{"compound": "C", "space_group": "Fd-3m", "system": "single vacancy complexed with a Sn substitutional, charge +1, spin 1/2, about C2h symmetry, nucleus: C with 4 C at 1.54 to 1.56 Å, 4.49 Å from the atom with the most spin, mean of 4 alike", "method": "HSE", "¹³C hyperfine tensor eigenvalue with the smallest absolute value [MHz]": 2.88, "intermediate-magnitude principal value of the ¹³C hyperfine tensor [MHz]": 2.95, "principal ¹³C hyperfine coupling constant of largest magnitude [MHz]": 4.98, "core spin-polarisation contribution to the ¹³C Fermi contact term [MHz]": -0.57}
{"compound": "4H-SiC", "system": "P substituting for Si complexed with Cl substituting for C, 4H polytype, charge +1, spin 1/2, on the hexagonal site of C and the hexagonal site of Si, about Cs symmetry, nucleus: C with 4 Si at 1.83 to 1.90 Å, 1.83 Å from the atom with the most spin", "method": "HSE", "¹³C hyperfine tensor eigenvalue with the smallest absolute value [MHz]": 25.7, "intermediate-magnitude principal value of the ¹³C hyperfine tensor [MHz]": 25.9, "principal ¹³C hyperfine coupling constant of largest magnitude [MHz]": 30.3, "core spin-polarisation contribution to the ¹³C Fermi contact term [MHz]": 0.38}